compound & space group & case & method & remark & ΔE$_f$ [eV] \\
\hline
beta-Si$_3$N$_4$ & - & V$_{N}$[0] (site 2 of 2), 28-atom supercell, Si-rich conditions & PBE & - & 3.65 \\
HfIr3 & Pm-3m & neutral O interstitial, 32-atom cell, Hf-rich & MS2 & doubtful: it includes the strain energy of another functional's geometry & 0.42 \\
Sb$_2$Se$_2$Te & R3m, #160 & Sb$_{i}$[0], 35 atoms per supercell, pure elements as reference & PET-OMat-S+D3(BJ) (machine-learned potential) & - & 2.15 \\
InGa$_3$Se$_4$ & P2$_1$/m, #11 & V$_{In}$[0], 32 atoms per supercell, pure elements as reference & PBE+D3(BJ) & - & 2.22 \\